First-principles data

Compound	Space group	Functional	Result
Ca₂Au₃Zn₄In	P-4m2, tetragonal	r2SCAN	mean Bader charge (Ca) 1.46 e; mean Bader charge (Au) -1.18 e; mean Bader charge (Zn) 0.13 e; mean Bader charge (In) 0.12 e
C16H11MnN4O3	P-1	r²SCAN+rVV10	mean Bader charge (Mn) 1.03 e; mean Bader charge (C) 0.24 e; mean Bader charge (O) -1.21 e; mean Bader charge (N) -0.73 e; mean Bader charge (H) 0.16 e
V₇W₂Mo₂	C2/m, monoclinic	r2SCAN	mean Bader charge (V) 0.52 e; mean Bader charge (W) -1.09 e; mean Bader charge (Mo) -0.74 e
Ag3RhF6	C2/m	r2SCAN	mean Bader charge (Ag) 0.79 e; mean Bader charge (Rh) 1.65 e; mean Bader charge (F) -0.67 e
Hf₃TaSb	C2/m, monoclinic	r2SCAN	mean Bader charge (Hf) 0.65 e; mean Bader charge (Ta) -0.57 e; mean Bader charge (Sb) -1.39 e
Sr₅Mg₄	C2/m, monoclinic	r2SCAN	mean Bader charge (Sr) 1.13 e; mean Bader charge (Mg) -1.41 e
Mg4Ni2In3	C2/m	r2SCAN	mean Bader charge (Mg) 1.49 e; mean Bader charge (Ni) -1.57 e; mean Bader charge (In) -0.93 e
HfTe	Pnma	r2SCAN	mean Bader charge (Hf) 1.20 e; mean Bader charge (Te) -1.20 e
CaYPdAg	F-43m	r2SCAN	mean Bader charge (Ca) 1.32 e; mean Bader charge (Y) 1.62 e; mean Bader charge (Pd) -1.67 e; mean Bader charge (Ag) -1.27 e
CaAg₆F₈	R-3, rhombohedral	r2SCAN	mean Bader charge (Ag) 0.72 e; mean Bader charge (Ca) 1.70 e; mean Bader charge (F) -0.75 e
C₁₀H₈N₂S	P-1, triclinic	r²SCAN+rVV10	mean Bader charge (C) 0.17 e; mean Bader charge (H) 0.09 e; mean Bader charge (N) -1.29 e; mean Bader charge (S) 0.15 e
La₄Si₂Sb	I-42d, tetragonal	r2SCAN	mean Bader charge (La) 1.37 e; mean Bader charge (Si) -1.90 e; mean Bader charge (Sb) -1.68 e
Sr₂Ag₃AuIn₄	P-4m2, tetragonal	r2SCAN	mean Bader charge (Sr) 1.43 e; mean Bader charge (Ag) -0.68 e; mean Bader charge (Au) -1.02 e; mean Bader charge (In) 0.05 e
ZnMnRuO6	P42nm	r²SCAN+U	mean Bader charge (Zn) 1.47 e; mean Bader charge (Mn) 2.04 e; mean Bader charge (Ru) 2.25 e; mean Bader charge (O) -0.96 e
ScMgB₄	Immm, orthorhombic	r2SCAN	mean Bader charge (Sc) 1.63 e; mean Bader charge (Mg) 1.67 e; mean Bader charge (B) -0.82 e
CsNb(PO4)2	C2/m	r2SCAN	mean Bader charge (Cs) 0.93 e; mean Bader charge (Nb) 3.02 e; mean Bader charge (P) 3.89 e; mean Bader charge (O) -1.47 e
C₄H₁₆Cl₆N₂Ti	Pnnm, orthorhombic	r²SCAN+rVV10	mean Bader charge (N) -1.10 e; mean Bader charge (H) 0.17 e; mean Bader charge (Ti) 2.12 e; mean Bader charge (C) 0.27 e; mean Bader charge (Cl) -0.63 e
C₉H₆BrClS	P2₁/c, monoclinic	r²SCAN+rVV10	mean Bader charge (C) -0.04 e; mean Bader charge (H) 0.09 e; mean Bader charge (S) 0.29 e; mean Bader charge (Br) -0.20 e; mean Bader charge (Cl) -0.27 e
TlHfH₂Cl₈	C2/m, monoclinic	r²SCAN+rVV10	mean Bader charge (Tl) 1.05 e; mean Bader charge (Hf) 2.48 e; mean Bader charge (H) 0.39 e; mean Bader charge (Cl) -0.54 e
BaNi₄P₂	R-3m, rhombohedral	r2SCAN	mean Bader charge (Ba) 1.18 e; mean Bader charge (Ni) 0.06 e; mean Bader charge (P) -0.71 e
Zn₂Ti₂SnO₇	Cmc2₁, orthorhombic	r2SCAN	mean Bader charge (Zn) 1.34 e; mean Bader charge (Ti) 2.22 e; mean Bader charge (Sn) 1.52 e; mean Bader charge (O) -1.24 e
YAgW₂O₈	P-1, triclinic	r2SCAN	mean Bader charge (Ag) 0.77 e; mean Bader charge (Y) 2.36 e; mean Bader charge (W) 3.06 e; mean Bader charge (O) -1.16 e
Ca₄Mg₃Cu	P4/mmm, tetragonal	r2SCAN	mean Bader charge (Ca) 1.21 e; mean Bader charge (Mg) -1.08 e; mean Bader charge (Cu) -1.60 e
copper(I) azide	I4₁/amd, tetragonal	r²SCAN+rVV10	mean Bader charge (Cu) 0.83 e; mean Bader charge (N) -0.28 e